Relaxed structures from a DFT study of these cases:
- C on Ga's site with added H near the interface of Si3N4 on the polar faces of GaN
- C on Ga's site near the interface of Si3N4 on the polar faces of GaN

They can include metastable forms and reference structures, such as a clean host or a free molecule. Learned potentials proposed many of the starting structures, and made any amorphous part.

A periodic cell (CGa74H22N146Si50, charge +2), relaxed in r2SCAN:
293
Lattice="11.4786 0 0 -0.4415 11.4701 0 -0.2932 -0.2245 23.9293" pbc="T T T"
H 7.225 10.279 0.027
N 10.156 1.231 0.443
N 0.032 6.626 0.55
N 9.183 4.406 0.692
N 6.987 1.965 0.803
N 3.836 2.707 0.846
N 0.759 3.562 0.842
N 6.132 4.978 0.773
N 2.164 8.849 0.84
N 10.534 9.63 0.788
N 4.295 11.085 0.783
N 1.681 0.425 0.851
N 3.055 5.769 0.888
N 8.304 7.351 0.933
N 5.263 8.073 0.905
N 7.408 10.396 1.014
Ga 8.734 2.5 1.235
Ga 10.134 7.832 1.342
Ga 9.223 10.971 1.297
Ga 6.52 0.27 1.433
Ga 0.399 1.674 1.351
Ga 5.686 3.17 1.407
Ga 10.95 4.872 1.42
Ga 4.754 6.255 1.415
Ga 1.78 7.022 1.368
Ga 0.838 10.175 1.38
Ga 3.367 0.895 1.454
Ga 2.579 4.074 1.466
Ga 7.845 5.558 1.465
Ga 3.914 9.332 1.493
Ga 6.999 8.604 1.562
N 0.354 1.729 3.342
N 8.787 2.508 3.264
N 10.108 7.839 3.319
N 9.207 10.937 3.291
N 6.517 0.194 3.394
N 3.457 0.935 3.418
N 5.647 3.255 3.377
N 2.568 3.986 3.416
N 10.969 4.827 3.351
N 7.878 5.554 3.397
N 4.818 6.306 3.393
N 1.692 7.077 3.369
N 3.904 9.351 3.422
N 0.809 10.108 3.369
N 7.006 8.599 3.475
Ga 7.006 1.991 3.944
Ga 10.515 9.646 3.945
Ga 1.668 0.431 3.987
Ga 10.081 1.243 3.964
Ga 3.897 2.718 4.027
Ga 0.802 3.496 3.991
Ga 9.209 4.263 3.974
Ga 6.106 5.021 4.02
Ga 3.03 5.788 3.97
Ga -0.052 6.595 4.019
Ga 8.364 7.335 4.028
Ga 2.117 8.849 4.019
Ga 7.436 10.426 3.978
Ga 4.333 11.148 4.047
Ga 5.229 8.071 4.052
N 10.075 1.24 5.935
N 6.998 1.98 5.93
N 9.216 4.276 5.936
N 3.037 5.771 5.947
N 10.491 9.665 5.925
N 7.417 10.415 5.936
N 1.657 0.403 6.002
N 3.895 2.708 5.991
N 0.808 3.484 5.96
N 6.134 5.022 5.973
N -0.061 6.579 5.993
N 8.386 7.361 6.008
N 5.234 8.08 5.998
N 2.117 8.853 5.993
N 4.323 11.143 6
Ga 9.166 10.941 6.527
Ga 6.531 0.209 6.58
Ga 3.42 0.931 6.621
Ga 0.359 1.708 6.612
Ga 8.746 2.501 6.571
Ga 5.666 3.232 6.585
Ga 2.577 3.993 6.592
Ga 10.982 4.767 6.575
Ga 7.901 5.559 6.562
Ga 4.796 6.279 6.588
Ga 1.739 7.045 6.581
Ga 10.156 7.913 6.606
Ga 7.008 8.629 6.56
Ga 3.896 9.354 6.592
Ga 0.758 10.088 6.606
N 8.733 2.524 8.541
N 5.65 3.228 8.547
N 11.008 4.753 8.536
N 7.938 5.621 8.508
N 4.822 6.263 8.542
N 1.784 7.01 8.528
N 7.032 8.639 8.52
N 3.907 9.328 8.54
N 9.049 11.037 8.483
N 6.489 0.203 8.56
N 3.358 0.88 8.59
N 0.357 1.665 8.605
N 2.577 3.961 8.56
N 10.366 8.103 8.663
N 0.62 9.892 8.688
H 9.721 10.376 8.848
Ga 9.215 4.313 9.126
Ga 8.388 7.415 9.134
Ga 5.265 8.048 9.13
Ga 10.045 1.268 9.192
Ga 6.972 1.979 9.181
Ga 3.88 2.687 9.215
Ga 0.846 3.454 9.25
Ga 6.163 5.009 9.154
Ga 3.071 5.721 9.199
Ga 0.06 6.494 9.158
Ga 2.229 8.731 9.239
Ga 7.364 10.419 9.18
Ga 4.281 11.115 9.178
Ga 1.615 0.347 9.309
C -0.393 9.15 9.388
N 10.914 9.315 10.699
N 9.22 4.338 11.05
N 8.371 7.364 11.022
N 10.048 1.231 11.148
N 6.173 4.953 11.107
N 3.052 5.731 11.14
N 0.013 6.505 11.056
N 5.292 8.01 11.062
N 4.247 11.053 11.118
N 6.993 1.942 11.157
N 3.899 2.695 11.169
N 2.248 8.73 11.17
N 7.39 10.389 11.162
N 1.679 0.347 11.262
N 0.845 3.441 11.254
Ga 10.146 7.779 11.633
Ga 6.392 0.171 11.732
Ga 8.741 2.615 11.71
Ga 10.994 4.782 11.687
Ga 7.886 5.614 11.722
Ga 4.83 6.219 11.709
Ga 7.021 8.56 11.707
Ga 5.657 3.198 11.781
Ga 1.732 6.963 11.834
Ga 3.996 9.232 11.772
Ga 3.456 0.923 11.881
Ga 0.352 1.65 11.892
Ga 2.625 3.996 11.937
Ga 1.057 10.013 11.941
Ga 8.787 11.277 12.023
H 3.625 1.059 13.447
H 0.176 1.442 13.416
N 10.042 7.875 13.536
N 6.102 0.054 13.571
N 8.928 2.975 13.557
N 10.806 5.207 13.594
N 8.121 5.817 13.624
N 5.042 6.1 13.599
N 7 8.3 13.582
N 1.431 7.107 13.73
N 4.084 8.681 13.742
N 2.961 4.278 13.796
N 5.576 3.135 13.866
N 1.552 9.789 13.913
N 9.004 0.027 13.974
H -0.006 4.556 14.05
H 6.551 3.386 14.074
Si 9.163 4.601 14.096
Si 8.439 7.468 14.123
H 4.281 9.613 14.141
Si -0.198 6.857 14.244
Si 5.522 7.606 14.203
Si 4.562 4.656 14.365
H 0.457 2.651 14.461
Si 2.401 8.322 14.477
H 9.335 11.001 14.504
Si 5.6 1.368 14.632
Si 6.935 11.206 14.664
Si 8.818 1.781 14.767
N 0.559 3.403 15.144
Si 0.888 10.594 15.216
N 7.253 1.402 15.326
Si 2.185 3.907 15.27
N 1.528 0.799 15.486
N 10.662 10.652 15.646
N 3.379 2.733 15.841
N 9.206 4.323 15.754
N 8.5 7.901 15.823
N 4.657 0.461 15.915
N 10.11 1.847 15.912
N 5.715 7.651 15.907
N 6.583 10.178 15.935
N -0.385 6.805 15.988
N 4.711 4.833 16.088
Si 10.63 3.468 16.184
N 2.821 8.038 16.153
Si -0.091 0.805 16.277
Si 3.017 1.175 16.284
H 9.028 5.094 16.387
N 1.957 5.263 16.383
Si 7.057 8.594 16.444
N 1.283 10.006 16.85
Si 9.813 7.592 16.892
Si 4.388 7.925 16.904
Si 5.267 10.865 16.946
Si 4.539 3.343 16.992
H 6.44 2.082 17.095
Si 0.507 5.764 17.144
Si 3.446 5.397 17.205
Si -0.365 10.192 17.276
N 4.244 9.574 17.526
N 11.087 4.222 17.612
Si 2.506 9.164 17.593
N 5.693 2.366 17.733
H 6.814 6.04 17.834
N 2.576 1.357 17.922
N 10.303 8.919 17.929
N -0.137 0.309 17.986
N 9.398 6.434 18.07
N 4.067 6.699 18.098
N 6.851 0.121 18.179
N 3.486 4.003 18.193
N 7.098 8.768 18.151
H 2.036 0.616 18.344
N 0.607 6.758 18.573
H 8.731 2.146 18.701
Si 7.93 5.988 18.793
Si 2.671 2.73 18.942
Si 7.377 10.363 18.886
N 9.662 2.207 19.104
Si 10.07 3.889 19.057
Si 5.907 1.276 19.167
N 8.362 4.425 19.337
N 2.103 8.855 19.323
Si 10.372 0.683 19.413
Si 10.569 6.514 19.363
N 8.986 10.675 19.494
Si 10.114 9.298 19.639
Si 6.508 8.123 19.722
Si 4.28 6.276 19.83
Si 1.605 7.272 19.937
N 4.978 -0.073 19.954
N 1.304 3.028 19.972
N 3.829 2.292 20.109
N 10.938 4.984 20.073
N 5.428 4.899 20.169
N 7.503 6.857 20.245
N 2.565 5.863 20.266
N 9.898 7.771 20.307
N 4.898 7.922 20.269
N 6.645 9.751 20.319
N 6.41 2.473 20.379
Si 7.12 4.04 20.442
N 2.143 0.321 20.505
Si 1.132 4.657 20.617
N -0.027 9.889 20.592
Si 1.718 10.066 20.58
Si 3.776 0.735 20.798
Si 4.901 3.364 20.762
Si 4.782 9.73 20.806
N 10.99 0.936 21.132
Si 1.131 1.596 21.059
H -0.389 10.697 21.115
Si 8.699 7.372 21.47
H 0.162 8.232 21.518
N 0.704 7.369 21.558
N 3.136 9.872 21.674
Si 7.262 10.092 21.921
N 8.363 0.284 22.143
N 7.364 4.307 22.18
N 0.778 4.829 22.327
N 8.21 8.745 22.325
N 4.516 3.633 22.42
N 9.551 6.028 22.366
N 5.529 10.141 22.409
H 7.557 0.831 22.47
N 4.076 0.934 22.476
Si 9.802 1.259 22.491
N 1.674 2.296 22.545
N 10.121 3.035 22.523
H 5.488 6.12 22.575
Si -0.16 6.237 22.647
Si 8.97 4.399 22.839
Si 5.786 4.722 22.948
Si 0.381 3.351 23.045
Si 4.046 10.82 22.958
Si 3.427 2.4 23.051
H 1.929 8.62 23.747
H 10.171 9.385 23.695
H 5.011 7.904 23.814
H 7.956 7.278 23.85

A periodic cell (CGa74H22N146Si50, charge +2), relaxed in r2SCAN:
293
Lattice="11.4786 0 0 -0.4415 11.4701 0 -0.2932 -0.2245 23.9293" pbc="T T T"
H 7.251 10.289 0.025
N 10.163 1.222 0.444
N 0.035 6.616 0.538
N 9.187 4.392 0.684
N 1.691 0.422 0.846
N 6.997 1.954 0.807
N 3.843 2.703 0.84
N 0.765 3.555 0.835
N 6.135 4.967 0.765
N 2.175 8.841 0.815
N 10.541 9.622 0.778
N 4.307 11.083 0.78
N 3.063 5.758 0.859
N 8.305 7.337 0.921
N 5.269 8.063 0.883
N 7.422 10.391 1.015
Ga 8.743 2.489 1.238
Ga 0.407 1.67 1.343
Ga 1.789 7.012 1.344
Ga 10.137 7.82 1.326
Ga 9.237 10.96 1.303
Ga 6.531 0.26 1.438
Ga 3.38 0.891 1.444
Ga 5.693 3.16 1.401
Ga 10.953 4.861 1.412
Ga 4.756 6.247 1.402
Ga 0.85 10.165 1.361
Ga 2.585 4.07 1.459
Ga 7.848 5.543 1.454
Ga 7.001 8.596 1.544
Ga 3.924 9.324 1.472
N 0.358 1.722 3.333
N 8.799 2.484 3.274
N 10.969 4.807 3.335
N 1.698 7.064 3.332
N 10.11 7.816 3.294
N 0.828 10.099 3.347
N 9.226 10.913 3.308
N 6.537 0.177 3.405
N 3.481 0.929 3.4
N 5.656 3.239 3.368
N 2.572 3.979 3.406
N 7.878 5.525 3.377
N 4.819 6.295 3.378
N 3.922 9.344 3.396
N 7.006 8.591 3.456
Ga 7.014 1.979 3.945
Ga 10.549 9.602 3.925
Ga 1.688 0.433 3.954
Ga 10.097 1.225 3.961
Ga 3.904 2.714 4.017
Ga 0.806 3.491 3.987
Ga 9.215 4.249 3.975
Ga 6.104 5.008 4.007
Ga 3.028 5.784 3.963
Ga -0.043 6.574 3.998
Ga 8.355 7.309 3.998
Ga 5.232 8.058 4.04
Ga 2.139 8.829 3.984
Ga 7.448 10.4 3.972
Ga 4.344 11.134 4.041
N 1.693 0.437 5.939
N 7.011 1.962 5.932
N 9.219 4.242 5.937
N 3.024 5.774 5.937
N -0.053 6.546 5.941
N 8.34 7.314 5.936
N 2.156 8.835 5.936
N 10.559 9.595 5.917
N 10.097 1.189 5.981
N 3.903 2.715 5.977
N 0.808 3.475 5.954
N 6.115 5.003 5.953
N 5.234 8.066 5.983
N 7.462 10.386 5.977
N 4.348 11.133 5.998
Ga 9.248 10.853 6.388
Ga 7.881 5.525 6.547
Ga 0.852 10.117 6.532
Ga 6.556 0.194 6.581
Ga 3.448 0.942 6.603
Ga 0.394 1.703 6.612
Ga 8.757 2.471 6.578
Ga 5.671 3.222 6.579
Ga 2.576 3.998 6.583
Ga 10.986 4.764 6.584
Ga 4.783 6.266 6.578
Ga 1.716 7.054 6.57
Ga 10.104 7.818 6.615
Ga 7.008 8.578 6.558
Ga 3.907 9.339 6.591
N 8.75 2.454 8.547
N 5.654 3.203 8.54
N 10.999 4.744 8.545
N 7.853 5.523 8.488
N 4.777 6.248 8.534
N 1.723 7.058 8.524
N 10.09 7.816 8.5
N 6.987 8.594 8.512
N 3.913 9.329 8.545
N 0.929 10.111 8.501
N 6.535 0.185 8.559
N 3.417 0.935 8.577
N 0.379 1.682 8.61
N 2.569 3.986 8.552
H 0.033 9.681 8.734
N 9.283 10.763 8.874
Ga 9.202 4.304 9.111
Ga 6.116 4.986 9.148
Ga -0.076 6.605 9.092
Ga 8.365 7.323 9.072
Ga 5.227 8.025 9.116
Ga 6.974 1.969 9.197
Ga 3.885 2.726 9.201
Ga 0.837 3.498 9.242
Ga 3.003 5.767 9.187
Ga 2.174 8.801 9.201
Ga 7.26 10.325 9.243
Ga 4.284 11.119 9.167
Ga 1.683 0.395 9.271
Ga 10.107 1.327 9.267
C 9.805 10.107 9.81
N 10.152 9.757 10.938
N 9.188 4.358 11.042
N -0.051 6.634 11.031
N 8.3 7.359 11.001
N 6.124 4.968 11.109
N 2.99 5.793 11.139
N 5.244 8.013 11.056
N 4.216 11.085 11.114
N 10.021 1.272 11.186
N 6.968 1.961 11.166
N 3.875 2.756 11.162
N 2.16 8.822 11.178
N 7.303 10.405 11.192
N 1.66 0.399 11.263
N 0.813 3.502 11.253
Ga 10.957 4.863 11.649
Ga 10.043 7.798 11.642
Ga 6.372 0.191 11.748
Ga 8.723 2.626 11.718
Ga 7.842 5.62 11.715
Ga 4.781 6.229 11.71
Ga 6.976 8.557 11.707
Ga 3.982 9.247 11.748
Ga 5.64 3.221 11.787
Ga 1.67 7.039 11.819
Ga 3.466 1.005 11.864
Ga 0.325 1.71 11.905
Ga 2.589 4.053 11.937
Ga 8.856 11.178 11.99
Ga 1.325 10.2 12.165
H 3.576 1.072 13.434
H 0.203 1.463 13.429
N 10.015 7.892 13.544
N 6.076 0.06 13.583
N 8.928 2.984 13.562
N 10.795 5.236 13.576
N 8.104 5.821 13.622
N 5.025 6.104 13.601
N 6.984 8.306 13.587
N 1.409 7.157 13.732
N 4.08 8.678 13.741
N 2.953 4.29 13.798
N 5.571 3.139 13.878
N 9.005 0.009 13.953
H -0.009 4.579 14.012
N 1.641 9.836 14.012
H 6.547 3.396 14.078
Si 9.156 4.612 14.091
Si 8.418 7.47 14.129
H 4.281 9.613 14.133
Si -0.216 6.88 14.245
Si 5.514 7.606 14.206
Si 4.554 4.661 14.371
H 0.451 2.67 14.452
Si 2.425 8.31 14.51
H 9.32 10.983 14.495
Si 5.613 1.378 14.65
Si 8.827 1.77 14.75
Si 6.932 11.2 14.65
N 0.551 3.422 15.134
N 7.267 1.397 15.32
Si 2.177 3.919 15.271
Si 0.909 10.617 15.289
N 1.527 0.82 15.512
N 9.208 4.342 15.75
N 10.679 10.652 15.671
N 3.376 2.75 15.845
N 8.491 7.903 15.83
N 4.659 0.476 15.928
N 10.11 1.852 15.906
N 5.71 7.653 15.91
N 6.579 10.183 15.933
N -0.391 6.819 15.99
N 4.708 4.846 16.094
Si 10.625 3.478 16.175
N 2.822 8.035 16.179
Si -0.099 0.813 16.295
Si 3.024 1.194 16.296
H 9.039 5.114 16.383
N 1.953 5.273 16.387
Si 7.05 8.6 16.446
Si 9.806 7.601 16.897
Si 4.394 7.926 16.919
N 1.291 10.019 16.901
Si 5.269 10.871 16.949
Si 4.54 3.356 16.996
H 6.448 2.1 17.101
Si 0.501 5.771 17.145
Si 3.441 5.404 17.211
Si -0.366 10.201 17.307
N 4.249 9.577 17.535
N 11.084 4.224 17.609
Si 2.516 9.164 17.623
N 5.696 2.378 17.735
H 6.814 6.044 17.831
N 2.585 1.363 17.932
N 10.298 8.923 17.942
N -0.143 0.32 18.002
N 9.398 6.438 18.073
N 4.069 6.701 18.109
N 6.854 0.126 18.18
N 3.484 4.01 18.198
N 7.095 8.771 18.152
H 2.056 0.615 18.355
N 0.606 6.762 18.576
H 8.721 2.15 18.719
Si 7.929 5.99 18.791
Si 2.672 2.736 18.947
Si 7.376 10.366 18.889
N 9.656 2.21 19.113
Si 10.068 3.89 19.053
Si 5.907 1.279 19.167
N 8.361 4.426 19.332
N 2.112 8.848 19.342
Si 10.365 0.688 19.426
Si 10.569 6.516 19.365
N 8.983 10.677 19.503
Si 6.508 8.123 19.724
Si 10.11 9.297 19.653
Si 4.282 6.273 19.837
Si 1.605 7.266 19.945
N 4.979 -0.073 19.953
N 1.302 3.026 19.971
N 3.83 2.293 20.11
N 10.937 4.984 20.07
N 5.431 4.898 20.169
N 7.502 6.856 20.244
N 2.566 5.859 20.269
N 9.898 7.768 20.314
N 4.9 7.921 20.276
N 6.645 9.751 20.32
N 6.412 2.472 20.377
Si 7.121 4.04 20.439
N 2.146 0.317 20.505
Si 1.13 4.653 20.615
N -0.026 9.887 20.601
Si 1.72 10.062 20.592
Si 3.779 0.735 20.798
Si 4.903 3.363 20.762
Si 4.784 9.729 20.809
N 10.993 0.931 21.136
Si 1.134 1.593 21.058
H -0.385 10.702 21.116
Si 8.697 7.366 21.472
H 0.163 8.228 21.523
N 0.704 7.364 21.56
N 3.14 9.871 21.681
Si 7.264 10.09 21.92
N 8.366 0.282 22.144
N 7.367 4.301 22.176
N 0.777 4.824 22.322
N 8.211 8.742 22.323
N 4.518 3.632 22.416
N 9.549 6.02 22.361
N 5.535 10.141 22.408
H 7.562 0.827 22.478
N 4.082 0.934 22.473
Si 9.805 1.254 22.495
N 1.68 2.293 22.541
N 10.124 3.027 22.519
H 5.495 6.117 22.572
Si -0.162 6.23 22.644
Si 8.972 4.39 22.835
Si 5.789 4.718 22.944
Si 3.432 2.4 23.047
Si 0.384 3.346 23.041
Si 4.055 10.822 22.958
H 1.942 8.614 23.722
H 10.168 9.384 23.685
H 7.953 7.259 23.839
H 5.017 7.889 23.792

A periodic cell (CGa74H22N146Si50, charge +2), relaxed in r2SCAN:
293
Lattice="11.4786 0 0 -0.4415 11.4701 0 -0.2932 -0.2245 23.9293" pbc="T T T"
H 7.208 10.325 0.017
N 10.157 1.237 0.44
N 0.03 6.627 0.545
N 9.184 4.404 0.684
N 1.686 0.441 0.84
N 6.99 1.974 0.803
N 3.836 2.718 0.836
N 0.76 3.567 0.834
N 6.127 4.985 0.757
N 2.168 8.856 0.807
N 10.534 9.636 0.772
N 4.3 11.096 0.779
N 3.054 5.776 0.87
N 8.298 7.352 0.919
N 5.255 8.079 0.874
N 7.407 10.411 1.005
Ga 8.738 2.504 1.221
Ga 0.4 1.685 1.334
Ga 1.783 7.032 1.339
Ga 10.13 7.833 1.311
Ga 0.847 10.185 1.338
Ga 9.222 10.98 1.274
Ga 6.516 0.282 1.427
Ga 3.376 0.908 1.435
Ga 5.684 3.18 1.389
Ga 2.579 4.083 1.449
Ga 10.949 4.874 1.403
Ga 7.84 5.554 1.438
Ga 4.752 6.262 1.39
Ga 6.988 8.615 1.518
Ga 3.914 9.342 1.468
N 0.357 1.747 3.328
N 8.791 2.512 3.263
N 10.965 4.831 3.336
N 1.694 7.094 3.341
N 10.099 7.842 3.301
N 0.828 10.129 3.329
N 9.211 10.943 3.285
N 6.523 0.205 3.392
N 3.475 0.954 3.395
N 5.651 3.264 3.362
N 2.567 4.004 3.403
N 7.869 5.545 3.37
N 4.812 6.318 3.373
N 6.987 8.611 3.436
N 3.908 9.369 3.396
Ga 1.687 0.458 3.95
Ga 10.091 1.256 3.938
Ga 7.008 2.003 3.933
Ga 10.546 9.653 3.877
Ga 7.429 10.424 3.943
Ga 3.9 2.739 4.01
Ga 0.805 3.512 3.979
Ga 9.207 4.27 3.962
Ga 6.093 5.029 3.999
Ga 3.025 5.806 3.956
Ga -0.042 6.595 3.969
Ga 8.325 7.331 3.958
Ga 5.215 8.082 4.03
Ga 2.126 8.865 3.99
Ga 4.336 11.161 4.035
N 1.694 0.466 5.939
N 10.099 1.232 5.948
N 7.011 1.989 5.922
N 9.215 4.275 5.931
N 3.014 5.81 5.937
N 8.319 7.345 5.934
N 2.132 8.882 5.949
N 10.552 9.655 5.873
N 7.435 10.404 5.931
N 3.903 2.751 5.97
N 0.805 3.516 5.95
N 6.111 5.036 5.952
N -0.064 6.587 5.961
N 5.213 8.095 5.974
N 4.344 11.163 5.99
Ga 10.089 7.875 6.36
Ga 9.207 10.913 6.353
Ga 7.875 5.543 6.535
Ga 6.971 8.62 6.549
Ga 6.552 0.219 6.574
Ga 3.454 0.977 6.607
Ga 0.397 1.735 6.599
Ga 8.757 2.494 6.569
Ga 5.673 3.246 6.577
Ga 2.58 4.028 6.585
Ga 10.976 4.786 6.572
Ga 4.777 6.298 6.581
Ga 1.726 7.1 6.569
Ga 3.894 9.379 6.598
Ga 0.835 10.166 6.575
N 6.565 0.2 8.545
N 8.783 2.464 8.531
N 5.686 3.234 8.532
N 2.578 4.024 8.55
N 10.984 4.823 8.533
N 7.885 5.558 8.481
N 4.784 6.282 8.534
N 1.724 7.119 8.52
N 9.955 8.227 8.49
N 6.939 8.613 8.506
N 3.898 9.371 8.54
N 0.95 10.199 8.549
N 9.261 10.587 8.523
N 3.467 0.99 8.565
N 0.401 1.723 8.581
C 9.682 9.427 8.593
H 0.093 9.964 9.043
Ga 9.206 4.305 9.146
Ga 6.998 1.982 9.208
Ga 3.914 2.763 9.226
Ga 6.111 5.003 9.168
Ga 3.03 5.792 9.209
Ga 0.089 6.514 9.218
Ga 8.142 7.301 9.191
Ga 5.175 8.069 9.158
Ga 4.307 11.155 9.189
Ga 1.755 0.482 9.32
Ga 10.157 1.349 9.276
Ga 0.857 3.523 9.258
Ga 2.176 8.87 9.265
Ga 7.262 10.34 9.277
N 8.358 7.391 11.043
N 10.058 1.241 11.143
N 9.196 4.343 11.052
N 6.147 4.999 11.106
N 2.996 5.817 11.143
N -0.077 6.666 11.063
N 5.244 8.058 11.082
N 4.29 11.106 11.116
N 6.995 1.971 11.158
N 3.904 2.776 11.17
N 0.822 3.541 11.233
N 2.15 8.856 11.197
N 7.436 10.403 11.176
N 1.736 0.453 11.267
N 10.583 9.806 11.527
Ga 8.765 2.568 11.727
Ga 10.95 4.878 11.685
Ga 4.794 6.26 11.725
Ga 6.994 8.591 11.746
Ga 6.478 0.175 11.754
Ga 5.669 3.23 11.802
Ga 7.875 5.626 11.751
Ga 1.683 7.082 11.849
Ga 10.112 7.998 11.761
Ga 3.933 9.3 11.794
Ga 3.498 0.98 11.885
Ga 0.37 1.711 11.873
Ga 2.607 4.063 11.943
Ga 9.177 10.978 11.933
Ga 0.903 10.123 12.073
H 0.193 1.518 13.397
H 3.733 1.122 13.452
N 6.106 0.004 13.569
N 8.954 2.943 13.56
N 10.803 5.184 13.595
N 8.073 5.754 13.648
N 5.014 6.099 13.606
N 9.991 7.771 13.645
N 6.991 8.263 13.605
N 1.404 7.132 13.75
N 2.954 4.274 13.804
N 4.073 8.68 13.756
N 5.587 3.136 13.868
N 9.024 0 13.954
H -0.011 4.51 14.018
N 1.612 9.823 13.986
H 6.556 3.39 14.098
Si 9.155 4.563 14.103
Si 8.407 7.399 14.175
Si 5.499 7.602 14.216
H 4.273 9.61 14.157
Si -0.214 6.825 14.287
Si 4.56 4.646 14.37
H 0.462 2.643 14.479
Si 2.393 8.337 14.507
H 9.328 10.967 14.494
Si 5.61 1.333 14.613
Si 6.966 11.176 14.644
Si 8.843 1.711 14.735
N 0.558 3.398 15.159
N 7.262 1.378 15.301
Si 2.182 3.9 15.281
Si 0.908 10.593 15.269
N 1.524 0.804 15.508
N 10.68 10.633 15.683
N 3.382 2.731 15.847
N 9.212 4.317 15.763
N 4.662 0.451 15.915
N 10.108 1.83 15.918
N 5.699 7.639 15.918
N 8.471 7.844 15.871
N 6.592 10.163 15.936
N -0.38 6.776 16.028
N 4.717 4.827 16.094
Si 10.626 3.451 16.193
N 2.812 8.03 16.184
Si -0.097 0.792 16.292
Si 3.023 1.171 16.286
H 9.04 5.099 16.383
N 1.961 5.25 16.402
Si 7.044 8.578 16.458
Si 9.812 7.574 16.912
Si 4.382 7.918 16.919
N 1.298 10.025 16.909
Si 5.276 10.854 16.936
Si 4.547 3.334 16.992
H 6.439 2.062 17.083
Si 3.454 5.388 17.212
Si 0.51 5.743 17.169
Si -0.357 10.185 17.307
N 4.254 9.568 17.542
N 11.085 4.201 17.628
Si 2.517 9.162 17.619
N 5.703 2.355 17.731
H 6.815 6.036 17.847
N 2.593 1.347 17.931
N 10.309 8.905 17.949
N -0.14 0.305 18.01
N 9.403 6.422 18.098
N 4.073 6.688 18.114
N 6.861 0.11 18.181
N 3.501 3.994 18.203
N 7.091 8.757 18.165
H 2.047 0.605 18.342
N 0.613 6.739 18.601
H 8.743 2.133 18.665
Si 7.931 5.981 18.805
Si 2.673 2.724 18.94
Si 7.378 10.351 18.891
N 9.647 2.196 19.127
Si 10.068 3.876 19.065
Si 5.921 1.263 19.161
N 8.361 4.415 19.345
N 2.115 8.842 19.348
Si 10.365 0.674 19.42
Si 10.572 6.503 19.383
N 8.985 10.661 19.512
Si 6.506 8.114 19.73
Si 10.117 9.287 19.653
Si 4.283 6.268 19.837
N 4.982 -0.077 19.96
N 1.301 3.02 19.969
Si 1.614 7.261 19.951
N 3.815 2.292 20.124
N 10.933 4.97 20.09
N 5.435 4.893 20.177
N 2.572 5.851 20.283
N 7.503 6.852 20.259
N 9.905 7.762 20.328
N 4.899 7.914 20.285
N 6.645 9.744 20.328
N 6.405 2.461 20.381
Si 7.119 4.026 20.438
N 2.146 0.311 20.513
Si 1.134 4.648 20.615
N -0.023 9.88 20.61
Si 1.721 10.056 20.592
Si 3.779 0.733 20.796
Si 4.899 3.358 20.757
Si 4.785 9.725 20.81
N 10.992 0.93 21.137
Si 1.134 1.59 21.053
H -0.384 10.694 21.124
Si 8.697 7.369 21.475
H 0.171 8.231 21.53
N 0.712 7.366 21.574
N 3.141 9.868 21.689
Si 7.266 10.087 21.921
N 8.366 0.281 22.145
N 7.365 4.297 22.179
N 0.782 4.827 22.329
N 8.212 8.74 22.339
N 4.516 3.636 22.416
N 9.549 6.024 22.372
N 5.536 10.141 22.417
H 7.556 0.834 22.45
N 4.079 0.937 22.476
Si 9.804 1.259 22.478
N 1.674 2.294 22.542
N 10.121 3.032 22.521
H 5.497 6.128 22.565
Si -0.16 6.232 22.639
Si 8.971 4.395 22.828
Si 5.786 4.726 22.928
Si 3.427 2.405 23.038
Si 0.381 3.349 23.035
Si 4.053 10.824 22.952
H 1.942 8.622 23.714
H 10.157 9.389 23.678
H 7.952 7.283 23.835
H 4.994 7.909 23.782
